Computed values

PET-OMat-S (machine-learned potential) run on Al12Mo2NbTa [Pmmm], +1.5% biaxial strain parallel to (001) finished: volume = 15.9 Å3/atom
PET-OMat-S (machine-learned potential) run on SbFeNi2O6 [R3] finished: bulk modulus = 163 GPa
MACE-MPA-0 (machine-learned potential) run on Cd2Hg2O3Te [P4/mmm] (remark: without LO-TO splitting) finished: highest Γ-point phonon frequency = 596 cm⁻¹
DFT-PBEsol run on CaCNSb [R3m], under 0.5 GPa pressure finished: a = 4.189 Å, unit-cell edge length c = 17.48 Å, mass per unit volume = 3.523 g/cm³, average nearest-neighbor distance ⟨dNN⟩ = 1.734 Å, shortest Ca–neighbor distance in the first coordination shell = 2.518 Å, longest Ca–neighbour distance in the first coordination sphere = 2.518 Å
LAK run on Sn2Hf2S7Te [Cm] finished: electron effective mass = 0.27 m₀
DFT (LDA) run on CdPbTe2 [P-6m2] finished: volume = 37.7 Å3/atom
GW (G₀W₀@LDA) run on HfNF [F-43m], uniaxial [111] strain of -3.6%, laterally clamped (remark: doubtful: the step to a band edge, which was taken from another method's bands, may not hold here) finished: calculated lowest direct bandgap = 5.742 eV
PET-OMAD-S (machine-learned potential) run on Zn2CdO3 [P3m1] finished: polycrystalline shear modulus in the Voigt-Reuss-Hill approximation = 29.18 GPa, E_Hill = 81.18 GPa, elastic constant C11 = 165.3 GPa, elastic constant C12 = 96.59 GPa, elastic constant C13 = 94.99 GPa, elastic constant C33 = 222.2 GPa
RPBE run on elpasolite LaLiCs2Cl6 [Fm-3m] finished: volume = 33.5 Å3/atom
DFT-PBE run on VNbTi2N4 [C2/m] finished: density of states within about 0.2 eV of the Fermi energy = 0.476 states/eV per atom
PBE+D3(BJ) run on K2NaAlF6 [Fm-3m], +2% biaxial strain in the (111) plane finished: calculated bandgap energy = 6.98 eV
DFT-r2SCAN run on Ti3Pt3Ge2Si [C222] (remark: doubtful: it includes the strain energy of another functional's geometry) finished: formation energy = -1.01 eV per atom